Simulation summary

| Compound | Space group | Method | Energy of formation [eV/atom] |
|---|---|---|---|
| tetragonal GaCuSr2O3S | No. 129 | r2SCAN | -2.21 |
| rhombohedral PbSb2As2P4O22 | No. 148 | r2SCAN+rVV10 | -1.74 |
| BaMgSe2 | Pnma | r2SCAN | -1.92 |
| rhombohedral V6Sn5O24 | No. 146 | r2SCAN | -2.21 |